[r2SCAN+rVV10] yttrium triiodide (P63/mcm, No. 193): formation energy = -1.6 eV/atom [measured: YI3 (R-3): formation enthalpy = -137 kcal/mol (298 K)]